Simulation summary

compound & space group & system & method & remark & result \\
\hline
interstitial H in amorphous InGaZnO4 of low density (5.53 g/cm³) & - & 168-atom sample no. 3 & DD-PBE0 + transition-state theory with r2SCAN prefactors & a learned potential made the glass; the activation energy is too high, to judge by measurements; the highest saddle's energy is only estimated & log10 of the defect's diffusivity in cm²/s (charge +1, at 100 °C) -19.8; log10 of the defect's diffusivity in cm²/s (charge +1, at 200 °C) -16.1; log10 of the defect's diffusivity in cm²/s (charge +1, at 300 °C) -13.8; log10 of the defect's diffusivity in cm²/s (charge +1, at 400 °C) -12.1 \\
reaction Ir(EtCp)(CO)2* + H* → Ir(CO)2* + EtCpH* on Ir(111) & - & EtCpH: 1-ethylcyclopentadiene & harmonic transition-state theory on optB88-vdW//rev-vdW-DF2 & the same calculation in rev-vdW-DF2 missed its lab check on barriers; the saddle is only one stage's, and another may be higher; DFT didn't follow the whole path & log10 of the forward rate constant in s⁻¹ (200 °C, per site at unit coverages) -4.0; log10 of the forward rate constant in s⁻¹ (300 °C, per site at unit coverages) -1.2; log10 of the forward rate constant in s⁻¹ (400 °C, per site at unit coverages) 0.8; log10 of the backward rate constant in s⁻¹ (300 °C, per site at unit coverages) 0.4 \\
surface Si vacancy on Si-terminated ZrSi2(021) (C49 structure) & - & bulk-truncated surface & r²SCAN & this method missed its lab check on pure metals' adatoms; another, rearranged cut of this plane is lower; this ideal face wouldn't be stable in equilibrium & migration barrier (along [100]) 0.95 eV; activation energy of diffusion, formation plus migration (along [100], stoichiometric crystal at 300 °C) 1.32 eV; migration barrier counted from the lowest metastable state on its path (along [100]) 0.65 eV; migration barrier (across [100]) 1.96 eV; activation energy of diffusion, formation plus migration (across [100], stoichiometric crystal at 300 °C) 2.33 eV \\
α-cristobalite SiO2(101) surface with 4.9 single silanol groups per nm² & - & O atom (in Cl3H2HfO3Zr; bonded to H, Zr and Hf) of the adsorbed product of the step Zr-O-H* + HfCl4 → Zr-O-HfCl3* + HCl (earlier: ZrCl4 binds at O-H and loses Cl as HCl, then H2O replaces the grafted group's Cl with OH, releasing HCl (three times)), coverage 0.61 × 10¹⁴ cm⁻² & PBEsol ΔSCF on r2SCAN+rVV10 geometries & not checked against measurements; the product may have lower forms & core-level O 1s binding-energy shift (relative to O bonded to 2 H in gaseous H2O) -1.45 eV \\
gas-phase ion-pair formation e⁻ + AsH2Et → AsHEt⁺ + H⁻ + e⁻ & - & - & CCSD(T)//ωB97X-D3(BJ) & not checked against measurements & thermochemical threshold energy at 0 K 10.35 eV \\
bare Si0.5Ge0.5(100), with buckled dimers (p(2×2)) & - & one impact of a neutral 25 eV Ar atom, incident along the normal, aimed at a point 0.1 Å from the highest atom, which is Ge, on a line that passes 0.09 Å from Ge at the top and 1.84 Å from Ge 1.7 Å below the top, slab at 0 K, depths below the host's highest atom, negative above it & r2SCAN molecular dynamics & one trajectory, not a mean & distance from the projectile to its nearest atom (at 54.6 fs) 3.90 Å \\
bare Ru(0001) slab & - & intact adsorbed HBr, coverage 0.99 × 10¹⁴ cm⁻² & r2SCAN on r2SCAN+rVV10 geometries & at best metastable, as a reacted form is lower & work function with the adsorbate 4.49 eV \\
bare W(110) & - & reaction Mo(NtBu)2(NMe2)2 → Mo(NtBu)(NMe2)2* + NtBu* (Mo(NtBu)2(NMe2)2 = bis(tert-butylimido)bis(dimethylamido)molybdenum) at a full inhibitor layer of pyridine (bound by pyridine → C5H4N* + ½ H2; 4.7 per nm²), less one molecule per cell,, 1.48 nm² cell & r2SCAN+rVV10 & not checked against measurements; from a constrained structure, not a true saddle; the inhibitors move aside, over an unknown barrier & transition-state energy (relative to the separated reactants) 3.95 eV; activation barrier (from the adsorbed state) 5.18 eV; shift of the transition-state energy by the inhibitor (inhibited less uninhibited surface, each at its best site) 9.13 eV \\
EtSH adsorbed on Si(111), with one H on each top Si atom & - & coverage 0.87 × 10¹⁴ cm⁻², molecular state & CCSD(T)-corrected RPA+rSE//r2SCAN+rVV10 & not checked against measurements & adsorption energy (negative if bound) -0.25 eV \\
amorphous HfO2 surface with an OH density of 6.7 nm⁻² & - & reaction O-H* + HfCp2Me2 → O-Hf(C5H5)Me2* + CpH (HfCp2Me2 = bis(cyclopentadienyl)dimethylhafnium) at a full inhibitor layer of acetylacetone (enol) (bound by Hacac + OH* → C5H7O2* + H2O; 3.3 per nm²), less one molecule per cell,, at a gas pressure of 10 Pa, in a 1.19 nm² simulation cell & transition-state theory on ωB97M-V//r2SCAN+rVV10 & not checked against measurements; from a constrained structure, not a true saddle; one patch of a glass that a learned potential made; with estimated vibrations & log10 of the rate constant of the reaction from the adsorbed state in s⁻¹ (250 °C) -30.3 \\
amorphous-phase Si4O5N2 & - & one He atom, most stable site in a single supercell, center 2.82 Å from the nearest unperturbed host atom, shortest guest–host distance d(He–O) = 2.83 Å, static & r2SCAN+rVV10 & a learned potential made the glass & harmonic wavenumber of the guest with the glass held still (highest mode) 190 cm-1; harmonic wavenumber of the guest with the glass held still (2nd highest mode) 110 cm-1; harmonic wavenumber of the guest with the glass held still (3rd highest mode) 80 cm-1 \\
Cu & Fm-3m & Ti_Cu-N_i pair, supercell of 108 sites, pair distance 4.09 Å, 1 shared host neighbour, N with 6 neighbouring Cu & r²SCAN & not checked against measurements; may not be converged with the k-mesh & binding energy (positive if they attract) 0.017 eV \\
the gas-phase abstraction Ru(cymene)(chd) + H → Ru(cyclo[C(C(CH3)2)CHCHC(CH3)CHCH])(chd) + H2 & - & chd: 1,3-cyclohexadiene, cymene: p-cymene & ωB97X-D3(BJ) & - & activation entropy at 298 K and 1 bar (from separated reactants, doublet path) -96.3 J/(mol K); zero-point contribution to the activation enthalpy (from separated reactants, doublet path) -7.0 kJ/mol \\
gas-phase dissociative electron attachment e⁻ + Ta(NEtMe) → Ta + NEtMe⁻ & - & - & ωB97M-V//ωB97X-D3(BJ) & not checked against measurements; an atom's spin-orbit lowering may be too small & thermochemical threshold energy at 0 K 2.80 eV \\
gaseous Se(NMe2)(OH) & - & name: (dimethylamido)(hydroxo)selenium & binary-encounter-Bethe (BEB) theory on Hartree-Fock orbitals with an ωB97M-V threshold & not checked against measurements & electron-impact ionization rate coefficient (Maxwellian electrons, kT = 2 eV) 4.6e-16 m³/s; electron-impact ionization rate coefficient (Maxwellian electrons, kT = 3 eV) 3.1e-15 m³/s; electron-impact ionization rate coefficient (Maxwellian electrons, kT = 5 eV) 1.8e-14 m³/s; electron-impact ionization rate coefficient (Maxwellian electrons, kT = 10 eV) 9e-14 m³/s \\
the reaction MoO(NH)Cl* → MoONCl* + H* on Mo/N-terminated β-Mo2N(001) & - & - & optB88-vdW//rev-vdW-DF2 & this method puts whole depositions too far uphill & reaction energy (each species adsorbed separately) -0.19 eV \\